## Ba2ZrNbO6 in Fm-3m
TM results
mean atomic volume: 14.3 Å3/atom